formula, space group, case, method, result, measured
In2IrRh, "P4/mmm, No. 123", -, PBE, ρ_calc 12.75 g/cc; ΔE vs. competing phases 41 meV atom⁻¹; atomisation energy per atom 4.64 eV per atom; D(E_F) 0.33 per eV per atom, -
F4Rb3S2Sb, "P3m1, No. 156", -, r2SCAN+rVV10, atomic volume 24.3 Å3/atom, -
YFe3Ni2, P6/mmm, -, PBE, total magnetic moment per atom 1.30 Bohr magnetons per atom, -
SiTaV, "P-62m, No. 189", -, r2SCAN, ρ_calc 9.81 g/cc; ΔE vs. competing phases -18 meV atom⁻¹; atomisation energy per atom 6.39 eV per atom; D(E_F) 0.24 per eV per atom, -
CdMg3S4, "Pmn21, No. 31", -, r2SCAN, electronic part of the relative permittivity at the r²SCAN level 4.11, -
rock-salt silver bromide, -, -, AFQMC on cohesion (with the RPA's size correction), cohesive energy from auxiliary-field quantum Monte Carlo 2.64 eV per atom; proportion of the cohesion energy arising from correlation effects 43 %, cohesive energy = 119 kcal/mol (total bonding energy per mole of formula units)
Tl2SrSiS4, Ama2, -, PBE, total magnetic moment per atom 0.00 Bohr magnetons per atom, -
O7Se2Sr2, "P21/m, No. 11", -, r2SCANh, heat of formation -1.90 eV per atom, -
AgCoP2Se6, "P2/c, No. 13", -, r2SCAN+rVV10, heat of formation -0.23 eV per atom, -
Sn3Ge2Sb2Te8, P-3m1, -, HSE06, theoretical smallest valence-to-conduction band separation at the same k-point 0.53 eV, -
F4LiMoN2, "I-4, No. 82", -, r2SCAN, total magnetic moment per atom 0.00 Bohr magnetons per atom, -
CoK2O4Pb, "C2, No. 5", -, r2SCAN, ρ_calc 4.67 g/cc; ΔE vs. competing phases 68 meV atom⁻¹; atomisation energy per atom 3.95 eV per atom, -
CrOs, "Pm-3m, No. 221", -, r2SCAN, total magnetic moment per atom 1.01 Bohr magnetons per atom, -
HoOs2Si2, "I4/mmm, No. 139", -, PBE, heat of formation -0.70 eV per atom, -
F6MnPdRb2, "P4/mmm, No. 123", element: Pd, r2SCAN+U+V (U and V by linear response), maximum atomic moment m_max within r²SCAN+U+V 4.22 Bohr magnetons, -
CrO4Zn2, "Fd-3m, No. 227", -, r2SCAN+U, ρ_calc 5.64 g/cc; ΔE vs. competing phases 134 meV atom⁻¹, -